Computed values

crystal, space group, case, method, result
AsTaO4, Cmmm, at p = 3 GPa, DFT (PBEsol), length of lattice vector a 6.695 angstrom; lattice parameter b 6.836 angstrom; length of lattice vector c 3.097 angstrom; theoretical density 7.493 g/cm³; mean nearest-neighbour (NN) spacing 1.996 angstrom; d_min(Ta–first shell) 1.955 angstrom
YLuV2O8, I-4m2, (001) in-plane biaxial strain of +2%, DFT (PBE), length of lattice vector a 7.241 angstrom; length of lattice vector c 6.202 angstrom; theoretical density 5.043 g/cm³; mean nearest-neighbour (NN) spacing 1.824 angstrom; d_min(O–first shell) 1.719 angstrom; distance from O to its farthest first-shell neighbor 1.722 angstrom
W2MoSi6, C222, -1.5% uniaxial strain along [100], DFT (PBEsol), length of lattice vector a 4.511 angstrom; lattice parameter b 7.954 angstrom; length of lattice vector c 6.625 angstrom; theoretical density 8.831 g/cm³; mean nearest-neighbour (NN) spacing 2.559 angstrom; d_min(Mo–first shell) 2.565 angstrom
BAlSb2, R3m, (0001) in-plane biaxial strain of +0.5%, DFT (PBE), length of lattice vector a 4.068 angstrom; length of lattice vector c 20.37 angstrom; theoretical density 4.799 g/cm³; mean nearest-neighbour (NN) spacing 2.410 angstrom; d_min(Al–first shell) 2.591 angstrom; distance from Al to its farthest first-shell neighbor 2.696 angstrom